Al3LaPd2 [P6/mmm] was studied in r2SCAN meta-GGA, where its incompressibility equals 113 GPa.